Computed values

NiPtAg2Ru4 (space group P4/mmm), on the lattice of NiPtAg2Cu4 by PBEsol => DOS within ~0.4 eV of EF 1.271 states/eV per atom
ReSSe (space group P-6m2) by LAK => DOS within ~0.4 eV of EF 0.691 states/eV per atom
Ti3Al3C5 (space group P63/mmc), +1% biaxial strain in the (0001) plane by r2SCAN => DOS within ~0.4 eV of EF 0.126 states/eV per atom, strain energy 3.484 meV atom⁻¹, average of the two in-plane principal stresses (tension taken as positive) 5.251 GPa
AuCu2Sn3 (space group Cm), +1.5% biaxial strain in the (001) plane, other dimensions held by PBE => DOS within ~0.4 eV of EF 0.391 states/eV per atom, strain energy 4.708 meV atom⁻¹, average of the two in-plane principal stresses (tension taken as positive) 2.317 GPa
As2AlB3N6 (space group P3m1), at 2 GPa by PBE+D3(BJ) => DOS within ~0.4 eV of EF 0.176 states/eV per atom
TaNbC2 (space group P-6), -2.4% biaxial strain in the (0001) plane by LAK => DOS within ~0.4 eV of EF 0.385 states/eV per atom
Ta4BC (space group P4/nbm) by r2SCAN => DOS within ~0.4 eV of EF 0.408 states/eV per atom, energy relative to the ordered I422 structure -5.257 meV atom⁻¹
VNbO4 (space group P-421m), no spin by PBE (remark: doubtful) => DOS within ~0.4 eV of EF 0.758 states/eV per atom
HfNiSi2 (space group Pmm2), at 20 GPa by PBE => DOS within ~0.4 eV of EF 0.385 states/eV per atom
Co3NiSi8 (space group R-3m), -2% uniaxial strain along [1-100] by LDA => DOS within ~0.4 eV of EF 0.257 states/eV per atom, strain energy 3.418 meV atom⁻¹, stress along the uniaxial loading direction (positive for tension) -4.519 GPa
Co3Pt3Al2 (space group Fmmm), spins alternating (001) planes by PBEsol => DOS within ~0.4 eV of EF 1.160 states/eV per atom, maximum atom-resolved spin moment 1.193 μB, energy relative to the ferromagnetically initialized state 27.64 meV per Co atom
WHfS2Se2 (space group Pm), on the lattice of WMoS2Se2 by PBE+D3(BJ) => DOS within ~0.4 eV of EF 0.577 states/eV per atom